First-principles data

* Bi₃InSe₆ (space group No. 160), Cl on the Se site (ClSe): a hydrogen-like model (on r²SCAN+rVV10's band mass) (remark: a hydrogen-like estimate) defect's deepest level by HSE06, from the nearer band edge 0.00 eV, Cl's donor level below the conduction-band bottom, by HSE06 0.00 eV